Computed values

MoTiNbS6 in P3m1, trigonal, (0001)-plane biaxial strain: -1% by r²SCAN+D3(BJ) => calculated band gap 0.00 eV
Sn3MgPbSe2Te3 in Amm2, orthorhombic, (001)-plane biaxial strain: +1% by vdW-DF2 => calculated smallest direct gap 0.458 eV